DFT results

SCAN gives Ca1 Mg1 O2 (#59) (remark: doubtful: it includes the strain energy of another functional's geometry) an energy of formation of -3.08 eV/atom.